{"formula": "CuMn2As2O8", "sg": "P-1", "xc": "PBEsol+DMFT", "largest lasting moment of a d shell in the paramagnet [μB]": 4.848, "largest instantaneous moment of a d shell [μB]": 4.863}
{"formula": "Zr2Ni2AlSb", "sg": "I-42d", "xc": "PBEsol+DMFT", "largest lasting moment of a d shell in the paramagnet [μB]": 0.007, "largest instantaneous moment of a d shell [μB]": 1.008}
{"formula": "Y2FeNi", "sg": "P4/mmm", "xc": "PBEsol+DMFT", "largest lasting moment of a d shell in the paramagnet [μB]": 1.801, "largest instantaneous moment of a d shell [μB]": 2.312, "mass enhancement of the quasiparticles": 3.133}
{"formula": "Fe6AlGe", "sg": "P4/mmm", "xc": "PBEsol+DMFT", "largest lasting moment of a d shell in the paramagnet [μB]": 1.718, "largest instantaneous moment of a d shell [μB]": 2.287}